DFT results

We ran PBEsol on monoclinic CaHfSiO5 (C2/c, no. 15) and found that its formation energy is -3.26 eV/atom.
We ran PET-OMAD-S (machine-learned potential) on orthorhombic Rb2CaSn (Cmcm, no. 63) and found that its formation energy is -0.10 eV/atom.
When cubic NiCuAl2 (Fm-3m, no. 225) is calculated with HSE06 (remark: doubtful: it includes the strain energy of another functional's geometry), the formation energy is -0.49 eV/atom.
When V3Cr2Al2 (R-3m) is calculated with MACE-MPA-0 (machine-learned potential), the formation energy is -0.12 eV/atom.
When cubic In3Sn (Pm-3m, no. 221) is calculated with r2SCAN, the formation energy is 0.06 eV/atom.
When La2Zn3Ga2 (C2/m) is calculated with PBEsol, the formation energy is -0.46 eV/atom.
We ran TM on cubic MnFe4Ge3 (Im-3m, no. 229) (remark: doubtful: it includes the strain energy of another functional's geometry) and found that its formation energy is -0.20 eV/atom.
We ran PET-MAD-S 1.6 (machine-learned potential) on LaPdAuIn (R3m) and found that its formation energy is -0.80 eV/atom.
We ran MACE-MPA-0 (machine-learned potential) on BaMgIn2Ga2 (P-3m1) and found that its formation energy is -0.30 eV/atom.
We ran PBEsol on TaNbC (Pmc21) and found that its formation energy is -0.62 eV/atom.
When rhombohedral lithium hexachloroiridate(IV) (R-3, no. 148) is calculated with r2SCAN+D3(BJ), the formation energy is -1.32 eV/atom.
We ran optPBE-vdW on monoclinic Ba2MoW5Se6 (Pm, no. 6) and found that its formation energy is -0.66 eV/atom.
We ran HSE06 on tetragonal Ag6Al (I4/mmm, no. 139) (remark: doubtful: it includes the strain energy of another functional's geometry) and found that its formation energy is -0.02 eV/atom.
We ran r2SCAN on Sr2AgGe2 (C2/m) and found that its formation energy is -0.59 eV/atom.
When orthorhombic La2Ni4AsPN2 (Amm2, no. 38) is calculated with r2SCAN, the formation energy is -0.92 eV/atom.
We ran SCAN+rVV10 on tetragonal MoPbO4 (I41md, no. 109) (remark: doubtful: it includes the strain energy of another functional's geometry) and found that its formation energy is -1.72 eV/atom. Experimentally, MoPbO4 (wulfenite, I41/a) has a formation enthalpy of -1051.9 kJ/mol (298.15 K).